Computed values

| Formula | Symmetry | System | Functional | Remark | Result |
|---|---|---|---|---|---|
| atomic Mo adlayer on Si-terminated tetragonal MoSi<sub>2</sub>(112) | - | surface cell area 1.24 nm² | rev-vdW-DF2 | - | work function Φ at 0.8 nm⁻² 4.38 eV; average net Bader charge on each adsorbate at 0.8 nm^-2 0.06 e; work function Φ at 3.2 nm⁻² 3.94 eV; average net Bader charge on each adsorbate at 3.2 nm^-2 0.05 e; work function Φ at 4.8 nm⁻² 3.81 eV; average net Bader charge on each adsorbate at 4.8 nm^-2 0.08 e |
| hexagonal Ru | P6<sub>3</sub>/mmc, No. 194 | free-standing [2-1-10] NW (diameter 1.21 nm), 23 atoms per unit cell | RPBE on rescaled r2SCAN geometries | this method missed its lab check on elements' work functions | WF 4.49 eV |
| layer of adsorbed C5H7O2 on a Mo(111) slab | - | 1.2 nm² cell, acac: acetylacetonate | rev-vdW-DF2 | - | work function Φ at 0.8 nm⁻² 3.63 eV; average net Bader charge on each adsorbate at 0.8 nm^-2 -1.60 e; work function Φ at 1.7 nm⁻² 3.44 eV; average net Bader charge on each adsorbate at 1.7 nm^-2 -1.48 e; work function Φ at 2.5 nm⁻² 2.95 eV; average net Bader charge on each adsorbate at 2.5 nm^-2 -1.41 e |
| TiN(100) slab with N/Ti termination and a NO adsorbate layer | - | surface cell area 1.07 nm² | rev-vdW-DF2 | - | work function Φ at 16.8 nm⁻² 6.20 eV; average net Bader charge on each adsorbate at 16.8 nm^-2 -0.37 e |
| Mo on Nb(110) in pseudomorphic registry | - | 3 monolayers | r2SCAN+rVV10 | - | work function (WF) 4.50 eV; nearest-neighbour distance between first-layer atoms and substrate Nb atoms 2.75 angstrom; first-layer Bader charge per atom -0.21 e; layer-resolved Hirshfeld spin moment per atom of the top layer, absolute value 0.00 μ_B; top-layer d-band center, ε<sub>d</sub> − E<sub>F</sub> -0.11 eV |
| an adlayer of acac on Si-terminated CoSi2(111) | - | 1.12 nm² cell, acac: acetylacetonate | rev-vdW-DF2 | - | work function Φ at 0.9 nm⁻² 3.92 eV; average net Bader charge on each adsorbate at 0.9 nm^-2 -1.02 e; work function Φ at 1.8 nm⁻² 3.26 eV; average net Bader charge on each adsorbate at 1.8 nm^-2 -1.08 e; work function Φ at 2.7 nm⁻² 2.87 eV; average net Bader charge on each adsorbate at 2.7 nm^-2 -1.17 e |
| C5H5 adsorbed on the Al/Ni-terminated NiAl(110) surface | - | surface cell area 1.64 nm² | rev-vdW-DF2 | a forced packing, past saturation | work function Φ at 6.1 nm⁻² 4.14 eV; average net Bader charge on each adsorbate at 6.1 nm^-2 -0.64 e |
| NiSi(111) slab with Ni/Si termination and an OH adsorbate layer | - | surface cell area 1.16 nm² | rev-vdW-DF2 | the surface itself rearranges; lies above a mixture of thinner and denser layers in rev-vdW-DF2; may be far too high, as forms that rebuild the surface were set aside | work function Φ at 13.0 nm⁻² 4.71 eV; average net Bader charge on each adsorbate at 13.0 nm^-2 -0.79 e |
| Ir | Fm-3m | free-standing 0.44 nm thick (111) film, 2 atomic layers | DFT-r2SCAN | this method missed its lab check on elements' work functions | WF 5.46 eV |
| Cu(100) + 1.0 Cl/nm² (adsorbed on the bare surface) | - | 1.01 nm² surface cell | rev-vdW-DF2//r2SCAN+rVV10 | r2SCAN+rVV10 missed its lab check on level shifts | work function (WF) 4.84 eV; change in surface work function compared with the surface before modification 0.09 eV |
| Al(111) + 10.9 N/nm² (adsorbed on the bare surface) | - | 0.83 nm² surface cell | rev-vdW-DF2//r2SCAN+rVV10 | a rebuilt layer, which a real surface needn't reach; r2SCAN+rVV10 missed its lab check on level shifts | work function (WF) 4.14 eV; change in surface work function compared with the surface before modification -0.10 eV |
| Au(100) + 5.9 Br/nm² (adsorbed on the bare surface) | - | 1.34 nm² surface cell | r2SCAN+rVV10 | this method missed its lab check on level shifts | work function (WF) 5.91 eV; change in surface work function compared with the surface before modification 0.78 eV |
| cubic Al<sub>3</sub>Sc | Pm-3m, No. 221 | substrate-free layer, 0.24 nm thick, parallel to the (111) plane, 1-atom-thick layer | RPBE on rescaled r2SCAN geometries | this method missed its lab check on elements' work functions | WF 4.11 eV |
| NH adsorbate layer on the mixed Mo–N termination of β-Mo<sub>2</sub>N(001) | - | surface cell area 1.08 nm² | rev-vdW-DF2 | the surface itself rearranges | work function Φ at 9.3 nm⁻² 3.37 eV; average net Bader charge on each adsorbate at 9.3 nm^-2 -0.84 e; work function Φ at 11.1 nm⁻² 3.46 eV; average net Bader charge on each adsorbate at 11.1 nm^-2 -0.79 e |
| Rh on W(110) in pseudomorphic registry | - | 2 monolayers | r2SCAN+rVV10 | - | work function (WF) 5.05 eV; nearest-neighbour distance between first-layer atoms and substrate W atoms 2.63 angstrom; first-layer Bader charge per atom -0.29 e; layer-resolved Hirshfeld spin moment per atom of the top layer, absolute value 1.18 μ_B; top-layer d-band center, ε<sub>d</sub> − E<sub>F</sub> -1.73 eV |
| orthorhombic TiSi<sub>2</sub> | Cmcm, No. 63 | substrate-free layer, 0.46 nm thick, parallel to the (110) plane, 8-atomic-layer slab with two Si-terminated surfaces, each cleaved 0.40 Å above the underlying Si layer | RPBE on rescaled r2SCAN geometries | this method missed its lab check on elements' work functions | WF 4.80 eV |